Calculated properties

Calculations on TiIrRhGa (No. 119) with r2SCAN+SOC yield a calculated bandgap of 0.00 eV. With HISS, we obtain for LiCuAg3Zn4 (No. 44) (+1.5% biaxial strain in the (010) plane) a calculated bandgap of 0.00 eV.